We ran PBE+D3(BJ) on Ge incorporated on the Sb sublattice (Ge_Sb) (next to 3 Al and 1 Ga) in Ga2AlAsSb2 (P3m1) (1 out of 8) (remark: doubtful: it includes the strain energy of another functional's geometry) and found that its substitution energy E_sub is 0.52 eV.
We ran r²SCAN on CoPdNiSi6 (Imm2) and found that its mean density of states in a window of roughly ±0.2 eV centred on EF is 0.139 states/eV per atom.
When a 2D form of ZrSnS2Se2 (Pm) (N = 2 layers) is calculated with PBE+D3(BJ) (remark: doubtful), the WF is 5.90 eV.
When LaNiBN (P4/nmm) is calculated with DFT-LDA, the formation energy from the elements is -1.15 eV/atom.
When MgMn6Ga3As3 (P-6m2) is calculated with DFT-LDA (remark: doubtful: it includes the strain energy of another functional's geometry), the formation energy from the elements is -0.10 eV/atom.
When a neutral Bi antisite on the Te site (Bi_Te) (site 7 of 9) in a sheet of Bi5SbTe9 (30-atom supercell) is calculated with LAK, the theoretical widest gap in the density of states around EF is 1.050 eV and the theoretical electronic gap between occupied and empty levels is 0.000 eV.
When a neutral Ge antisite on the Si site (Ge_Si) (site 1 of 5) in GeSi5 (P-3m1) (supercell of 48 atoms, under germanium-rich conditions) is calculated with GGA-PBE, the ΔEf is 0.09 eV.
We ran GGA-PBE on the neutral Mg vacancy (V_Mg) (site 1 of 2) in Mg2SnGeO6 (R3) (40-atom supercell) and found that its mean outward relaxation of the nearest neighbours around the defect is 0.121 Å and its maximum change in position of a host atom is 0.216 Å.
We ran GGA-PBEsol on SrMn2As2 (P-3m1) (remark: not the ground state) and found that its lattice parameter along the a axis is 3.946 Å, its unit-cell parameter c is 7.269 Å, its ρ_calc is 5.885 g/cm^3, its mean nearest-neighbor separation is 2.505 Å and its separation of the closest pair of atoms is 2.363 Å.
When a 2D form of gallium(II) sulfide (P63mc) (layer number N = 1) is calculated with PBE+D3(BJ), the mean nearest-neighbor separation is 2.357 Å, the distance between the outermost atomic planes is 4.671 Å and the lattice parameter along the a axis is 3.606 Å.
We ran SevenNet-l3i5+D3(BJ) (machine-learned potential) on the neutral Si vacancy (V_Si) (site 1 of 2) in GeSi2N4 (P21/m) (pure-element reservoirs, 28-atom supercell) and found that its ΔEf is 11.46 eV.
When a (10-11)-cut slab of indium (approx. thickness 12 Å, Sn instead of the outermost In) is calculated with GGA-PBE, the theoretical band-gap energy is 0.00 eV.